First-principles data

the gas-phase dissociation NiCl(OH)⁻ → NiCl⁻ + OH was studied in ωB97M-V//ωB97X-D3(BJ) (remark: not checked against measurements; a ground state's spin is unsure), where its E_diss at 0 K equals 4.55 eV. The reaction B-O + NH3 → B-NH2 + H-O of one molecule with one B-O bond in Si30B8O72 model of borosilicate glass with four B for every 15 Si (for one 1.37 Å B–O bond chosen for a low-energy transition state, attacked B bonded to 3 O, leaving O bonded to 1 B and 1 Si with a bond angle of 124°) was studied in r²SCAN+rVV10 (remark: this method missed its lab check on reaction energies; the glass is a bond-switching model), where its ΔG_rxn (25 °C, each gas at 1 bar) equals 0.09 eV, its ΔG_rxn (400 °C, each gas at 1 bar) equals 0.69 eV and its ΔG_rxn (900 °C, each gas at 1 bar) equals 1.44 eV. Within rev-vdW-DF2//r²SCAN+rVV10, the removal of one surface atom as Ni(g) on initially bare Ni(111), after adsorbing 14.4 Cl per nm² (0.62 nm² cell) (remark: not checked against measurements; a rebuilt layer, which a real surface needn't reach; an upper bound; its electronic state is in doubt) is found to have a lowest-energy removal cost among the sites examined, any ligands taken off the surface of 5.15 eV. the aqueous equilibrium [Ag(C3H4N2)(H2O)2]⁺ ⇌ [Ag(C3H4N2)(OH)] + H2O + H⁺ (ligand, in any protonation state: imidazole) was studied in r²SCAN-D4/SMD//B3LYP-D4 with 12 explicit outer waters (remark: the same calculation in ωB97M-V/SMD missed its lab check; the method's mean absolute error on like measurements is 2.6 log units), where its −log Ka at 25 °C equals 8.7. Within transition-state theory on HSE06-D3(BJ)//r²SCAN+rVV10, tricarbonyl(trimethylenemethane)ruthenium adsorbed on a full inhibitor layer of trimethoxy(phenyl)silane (bound by SiPh(OMe)3 + H* → SiC8H11O2* + CH4O; 2.1 per nm²), less one molecule per cell, on amorphous SiO2 surface with an OH density of 4.1 nm⁻² (1.45 nm² supercell) (remark: not checked against measurements; one patch of a glass that a learned potential made; the reference layer relaxed to a lower form; the slab has a lower form; with estimated vibrations) is found to have an Arrhenius E_des for intact molecular desorption at 250 °C of 0.72 eV, a log10 k_des (k_des in s⁻¹) for desorption of the intact molecule at 150 °C of 8.9, a log10 k_des (k_des in s⁻¹) for desorption of the intact molecule at 250 °C of 10.6 and a log10 k_des (k_des in s⁻¹) for desorption of the intact molecule at 350 °C of 11.7. an unsaturated bond on a Ga atom bonded to three N atoms, close to the interface of Si3N4 on the polar faces of Al0.25Ga0.75N (0.6 Å into the Al0.25Ga0.75N from interface 1, the metal face, (0001), of Al0.25Ga0.75N against Si3N4, total charge 0, reaction: Ga-H + H′2 → Ga-H′ + HH′) was studied in HISS + transition-state theory with a kT/h prefactor (remark: one path at one site in one model; the bonds that change differ from those named; not checked against measurements), where its log10 kf (kf in s⁻¹, ZPE-corrected) at 125 °C equals 2.4, its log10 kf (kf in s⁻¹, ZPE-corrected) at 400 °C equals 6.9, its log10(k_rev/s⁻¹) with zero-point energy correction at 125 °C equals 2.4 and its log10(k_rev/s⁻¹) with zero-point energy correction at 400 °C equals 6.9. Within ωB97X-D3(BJ), gaseous GaMe(NH2)2⁺ (doublet, cation of: diamido(methyl)gallium) is found to have a ZPE correction of 2.345 eV. thermal ALD of Mo on Mo(321) from MoCp(CO)2(NO), then NH3 (doses: 10 Pa for 2 s then 100 Pa for 10 s, with 5 s purges) was studied in a mean-field microkinetic model on optB88-vdW//rev-vdW-DF2 (worse than guessing on published processes) (remark: this model missed its lab check; every site acts as a step edge in the model; the model has no sink for the precursor's carbon, so any that stays limits growth; saturation is unsure, as dense layers rebuild the surface; no growth of Mo, with solid C favoured; that may be false, as this functional puts deposition too far uphill; not yet steady), where its net Mo atom uptake per ALD cycle at 100 °C equals 0.0095 atoms/nm². A Ge-for-Zr substitution in m-ZrO2 (most stable geometry for each charge state) was studied in DD-r²SCAN (remark: the supercell may bias an open shell's anisotropy; not checked against measurements), where its biaxial strain coefficient of the formation energy ((001) plane, tensile strain positive) in charge state +1, Fermi energy at the valence-band maximum equals 197 meV/% and its first derivative of the defect formation energy with respect to tensile strain, [100] uniaxial stress, q = +1, Fermi level pinned at the top of the valence band equals 74 meV/%. The reaction HCl(g) → HCl(surface, split or whole) on hydroxylated rutile SnO2(110), with 4.7 terminal OH and 4.7 bridging OH per nm², after adsorbing 0.8 HCl per nm² (1.29 nm² surface cell) was studied in HSE06//r²SCAN+rVV10 (remark: not checked against measurements; sensitive to the slab's thickness), where its ΔEr averaged over coverage from 0 to this value equals -0.91 eV. Within HSE06, an N dangling bond (backed by three Ga) with O in place of the N near the interface of Al2SiO5 on GaN(0001) (N-face GaN(000-1)/Al2SiO5, interface no. 2, 1.2 Å on the GaN side) (remark: one site in one model; this method missed its lab check) is found to have a (+2/+1) charge transition level above the VBM of GaN of 0.26 eV and a (+1/0) charge transition level above the VBM of GaN of 0.82 eV. LaPt (space group Cmcm) was studied in HSE06 (remark: not checked against measurements), where its ρλ along the a axis at constant λ equals 12.0 ×10⁻¹⁶ Ω m², its ρλ along the b axis at constant λ equals 16.5 ×10⁻¹⁶ Ω m², its ρλ along the c axis at constant λ equals 8.81 ×10⁻¹⁶ Ω m² and its directionally averaged resistivity–mean free path product, constant-λ approximation equals 11.6 ×10⁻¹⁶ Ω m². The reaction B (second layer) + Ge (top layer) → B (top layer) + Ge (second layer) (direct exchange between the top two layers; the two bonded atoms swap places directly, with no adatom or vacancy to help) on clean germanium (001) surface with a 2×1 reconstruction (2.56 nm² surface cell) was studied in rev-vdW-DF2//r²SCAN+rVV10 (remark: not checked against measurements; a bare dimer is flat rather than buckled in some state), where its activation barrier equals 1.87 eV and its energy barrier of the reverse step equals 1.56 eV. Within DD-PBE0, N occupying the oxygen site in amorphous 2:1:1 In-Ga-Zn oxide (O site, d(O–Zn) = 1.92, 2.02 Å and d(O–In) = 2.09, 2.15 Å in the defect-free cell, EF = E_CBM, chemical potentials from ½N2 and ½O2) (remark: a learned potential made the glass; not checked against measurements, and a related check on crystals missed; a single hole may be bound too weakly; one site in one model) is found to have a defect formation energy E^f[X^q] for q = 0 of 4.86 eV. Within LAK ΔSCF on r²SCAN geometries, an O atom (neighbours Zn at 1.94 Å (which has 4 O), Zn at 1.97 Å (4 O), In at 2.29 Å (5 O), In at 2.47 Å (6 O); 1.57 Å from the defect) at an O vacancy holding one H (charge -1; as H on metal; the missing O was bonded to 2 In and 2 Zn; nearest metals Zn at 1.8 Å, In at 2.0 Å, In at 2.3 Å, Zn at 2.4 Å and Zn at 3.3 Å) in a-InZnO (In:Zn = 1:3) (remark: not checked against measurements; a learned potential made the glass; it may ionize in a larger cell; metals trap two of the electrons, and in HSE06 such forms are almost never as stable as charge +1; without the cell's charged background, about 0.2 eV higher per unit of positive charge) is found to have a XPS chemical shift ΔEb of the O 1s level relative to its mean in the defect-free film of -0.73 eV. Within PBEsol + Boltzmann transport with a constant mean free path, RhSn2 (space group I4/mcm) (r2SCAN structure) (remark: the same calculation in r2SCAN missed its lab check) is found to have an apparent carrier density 1/(e·abs(⟨RH⟩)) at 295 K of 9.55 ×10²² cm⁻³ and a 295 K Hall mobility per nm of MFP of 0.441 cm2/V·s. the wet-etch step in which aqueous F⁻ breaks the Si-O bond of the SiO2 cluster model Si(OH)F2-OSiH3 (no further explicit waters, etchant at 1 mol/L, associative path) was studied in r²SCAN-D4/SMD//B3LYP-D4 (remark: this method missed its lab check; with so few waters the separated reactants lie too high, so the etchant seems too reactive), where its activation free energy at 25 °C (largest rise from the reactants or any earlier minimum) equals 85.4 kJ mol⁻¹ and its log10 of the pseudo-first-order Eyring rate constant per bond in s⁻¹ at 25 °C and 1 mol/L etchant equals -2.2. Within r²SCAN-D4/SMD//B3LYP-D4, the aqueous cleavage of the Si-N bond of SiF3-N(SiH3)2 (a cluster model of silicon nitride) by water (helped by H2PO4⁻) (3 further explicit waters, etchant at 1 mol/L, associative path) (remark: this method missed its lab check) is found to have a free energy of the pre-reaction complex with respect to the isolated reactants at 25 °C of 28.0 kJ mol⁻¹, a Gibbs energy of activation for TS1 measured from the separated reactants (Si-O formation and H transfer, 25 °C) of 33.9 kJ mol⁻¹, a ΔG for forming the first intermediate, an adduct, from the separate reactants at 25 °C of -20.2 kJ mol⁻¹, a Gibbs energy at 25 °C of the second transition state, where the silicon–oxygen bond forms, referenced to infinitely separated reactants of 7.0 kJ mol⁻¹, a relative free energy at 25 °C of the adduct formed as the second intermediate, with the sum of the isolated reactants set to zero of -7.9 kJ mol⁻¹ and a ΔG(isolated reactants → TS3) at 25 °C with Si-O bond breaking and H transfer in TS3 of 18.5 kJ mol⁻¹. Within ωB97M-V/C-PCM//B3LYP-D4, the wet-etch step in which aqueous HF2⁻ breaks the Si(OH)-Si dimer backbond of the H-capped Si9 cage cut from Si(100) (plus 3 explicit H2O, etchant conc. 1 M, proceeding associatively) (remark: this method missed its lab check) is found to have a ΔG of the product complex vs. separated reactants (25 °C) of -66.8 kJ mol⁻¹. Within r²SCAN+rVV10, HCOOH adsorbed on bare W(110) (1.13 nm² cell) is found to have a closest C···W contact, C of the molecule to W of the surface of 2.19 Å, a closest O···W contact, O of the molecule to W of the surface of 2.11 Å, a percentage elongation of the most stretched C-O bond of the adsorbate of 20 % and a q_Bader of the adsorbed molecule of -1.08 e. Within HSE06 on r²SCAN geometries, an O atom (bonded to 2 Ga and 1 Zn; 3.19 Å from the defect) at interstitial H (charge -1; as a hydroxyl; nearest metals Ga at 2.3 Å, Zn at 2.4 Å, Ga at 2.5 Å, Ga at 2.6 Å and Ga at 2.7 Å) in a-GaZnO (Ga:Zn = 5:1) (remark: such values missed their lab check; a learned potential made the glass; metals trap two of the electrons, and in HSE06 such forms are almost never as stable as charge +1; includes a lasting rearrangement of the glass) is found to have a ¹⁷O quadrupolar coupling constant C_Q of 4.52 MHz. the gas-phase reaction ZnCl(NHEt) → ZnHCl + HN=CHMe was studied in CCSD(T)//PBE0-D3(BJ) (remark: not checked against measurements), where its reaction enthalpy at 298 K equals 98.3 kJ mol⁻¹. Within PBEsol, a vacancy on the hcp Ru(10-12) surface (ideal bulk truncation, energetically most favorable termination) (remark: not checked against measurements) is found to have a formation energy referenced to the bulk of 0.87 eV. Within PBE0-D3(BJ)//ωB97X-D3(BJ), the gas-phase dissociative electron attachment e⁻ + MoMeCl4 → MoMeCl3 + Cl⁻ (remark: not checked against measurements) is found to have a 0 K thermochemical threshold energy of -1.40 eV. An In atom (bonded to 5 O; 2.44 Å from the defect) at an O vacancy (charge +2; the missing O was bonded to 1 In and 2 Ga; nearest metals Ga at 2.0 Å, In at 2.4 Å, Ga at 2.6 Å, Zn at 2.6 Å and In at 3.2 Å) in amorphous indium gallium zinc oxide with an atomic ratio of In:Ga:Zn = 1:2:1 was studied in LAK on r²SCAN geometries (remark: such values missed their lab check, which had only other elements; a learned potential made the glass; includes a lasting rearrangement of the glass), where its ¹¹⁵In C_Q equals -245 MHz. A C atom (bonded to 3 H and N; C-N 1.46 Å; one of 8 alike) of intact adsorbed Ta(NMe2)5 on Ir(111)-(2×2)-O (θ = 1/4, fcc sites) (coverage 0.98 × 10¹⁴ cm⁻²) was studied in r²SCAN+rVV10 (remark: at best metastable, as a reacted form is lower), where its shortest C–H bond equals 1.09 Å, its longest C–H bond length equals 1.10 Å and its Δz above the uppermost heavy atom of the adsorbate-free surface equals 3.0 Å. Within r²SCAN, the Σ17 (410)[001] symmetric tilt grain boundary in rock-salt TiN is found to have a shortest N-N contact of 2.87 Å, a shortest N-Ti contact of 1.95 Å and a shortest Ti-Ti contact of 2.83 Å. Within PBEsol + defect scattering theory, Cl in an interstitial position in Al5Mo (space group R-3c) (remark: not checked against measurements; may not be converged with the cell's size) is found to have a Tr(Δρ0)/(3c) (c → 0) of 31.8 μΩ cm per at.%. Within r²SCAN-D4/SMD//B3LYP-D4, the reaction of OH⁻(aq) with the low-k SiOCH model cluster Si(CH3)2(OH)-CH3 that cleaves the Si–C bond (3 additional explicit H₂O, etchant at 1 mol L⁻¹, alternative pathway (associative) rather than the lowest found) (remark: this method missed its lab check) is found to have an activation free energy at 25 °C (largest rise from the reactants or any earlier minimum) of 144.9 kJ mol⁻¹. Within ωB97X-D3(BJ), the abstraction TS for WBr5(g) + CH3(g) → WBr4(g) + CH3Br(g) (triplet pathway) is found to have an imaginary-mode wavenumber (magnitude) of 258 cm^-1, an overall charge on the first reactant's atoms by Hirshfeld (stockholder) partitioning of -0.03 e and a sum of atomic spin populations over the first reactant of 1.18. Within PBEsol on rescaled r²SCAN geometries, an isolated [100] nanowire with a diameter of 0.43 nm, made of CoSi (space group P213) (6-atom Co3Si3 repeat unit, axial transport at 300 K) (remark: not checked against measurements; partly reconstructed from the ideal cut; functionals differ widely on its moments) is found to have a ballistic quantum conductance at ΔEF = -0.2 eV of 1.53 G₀, a ballistic quantum conductance at ΔEF = -0.1 eV of 1.40 G₀, a ballistic quantum conductance at ΔEF = +0.1 eV of 2.50 G₀ and a ballistic quantum conductance at ΔEF = +0.2 eV of 3.01 G₀. gaseous SiH3(OtBu) (name: (tert-butoxy)silane) was studied in ωB97X-D3(BJ), where its Si(center)–H(ligand) distance equals 1.489 Å, its distance between the silicon and oxygen atoms equals 1.640 Å, its narrowest H–Si–H angle equals 108 deg, its maximum H-Si-H angle equals 110 deg, its smallest angle subtended at silicon by its hydrogen and oxygen neighbours equals 106 deg and its widest H–Si–O angle equals 112 deg.